Calculated properties

Formula; Symmetry; Case; Theory; Proportion of heat-carrying phonon scattering due to four-phonon interactions in an r2SCAN BTE calculation at 100 K [%]; Cutoff MFP giving half of the total lattice thermal conductivity at 100 K by the BTE with the r2SCAN meta-GGA [nm]
CsCuGeSe3; P4cc; temperature: 100; r2SCAN; 7.7; 11.9